First-principles data

We ran DFT (PBE) on WVS2Te2 [P3m1, No. 156] (+4.5% equibiaxial strain in (0001)) and found that its N(EF) is 0.415 states/eV per atom, its spin polarization P close to the Fermi level is -71.63 % and its maximum site-projected spin moment is 0.947 Bohr magnetons.

When La2PbHfO6 [R-3, No. 148] is calculated with revTPSS (remark: doubtful: it includes the strain energy of another functional's geometry), the enthalpy of formation is -2.93 eV atom⁻¹.

When LiBiCl4 [C2/m] is calculated with optB88-vdW, the calculated band-gap energy is 2.80 eV.

When TaMoCN [Cm, No. 8] (cell parameters taken from TaNbCN) is calculated with rVV10, the N(EF) is 0.141 states/eV per atom.

When ordered InSe0.5S0.5 [R3m, No. 160] (under uniaxial strain of -0.75% in the [0001] direction) is calculated with HSE06@PBE, the calculated minimum direct band gap is 1.047 eV.

When marcasite-type RuP2 (ε = +3% along [100], all other strain components zero) is calculated with DFT (PBEsol), the CBM effective mass is 0.62 m_e.

We ran PET-MAD-S 1.6 (machine-learned potential) on GaAlNAs [P3m1, No. 156] and found that its atomic volume is 16.1 Å³ per atom.

When Sc2InGaO6 [R3, No. 146] (-2.25% equibiaxial strain in (0001)) is calculated with GLLB-SC, the CBM effective mass is 0.52 m_e.